DFT results

MgHgS2 [R-3m]
functional: LDA
calculated smallest direct gap: 1.948 eV

MgAl$_2$Se$_4$ [R$\bar{3}$m], at the lattice parameters of MgAl$_2$S$_4$
functional: DD-RSH-CAM
calculated smallest direct gap: 3.087 eV

GeCl$_3$ [R$\bar{3}$]
functional: HISS
calculated smallest direct gap: 5.458 eV

RuGa$_2$ [Fddd]
functional: r2SCAN
calculated smallest direct gap: 1.185 eV

BaCaPBr [R3m], at the lattice parameters of BaCaPCl
functional: ωB97X
calculated smallest direct gap: 6.691 eV

CsTlSe [P4/nmm]
functional: r²SCAN+rVV10
calculated smallest direct gap: 1.332 eV

rutile titanium dioxide
functional: MS-PBEl
calculated smallest direct gap: 2.180 eV
measured: smallest direct gap = 3.2 eV (rutile)

InGaAlSb$_3$ [Cc]
functional: HISS
calculated smallest direct gap: 1.500 eV

Sr$_4$PbS$_5$ [I4/m]
functional: mBEEF
calculated smallest direct gap: 2.767 eV

Cu$_2$HgSnS$_2$Se$_2$ [Fmm2]
functional: B1WC
calculated smallest direct gap: 0.544 eV

ZnAg$_2$SiTe$_4$ [I$\bar{4}$2m]
functional: HSE06
calculated smallest direct gap: 0.931 eV

Ca2AlNbO6 [I4/m]
functional: r2SCAN
calculated smallest direct gap: 3.838 eV

Ca$_2$BeN$_2$ [I4/mmm], at the lattice parameters of Sr$_2$BeN$_2$
functional: WC
calculated smallest direct gap: 0.833 eV

Cd$_2$HgBeS$_4$ [R3m]
functional: TM
calculated smallest direct gap: 1.062 eV

SnSi$_2$Ge$_3$ [Cm]
functional: LC-ωPBE
calculated smallest direct gap: 5.892 eV

ordered Cs$_2$Si$_{0.5}$Ge$_{0.5}$S$_3$ [Cm], at 2 GPa
functional: HSE06
calculated smallest direct gap: 3.781 eV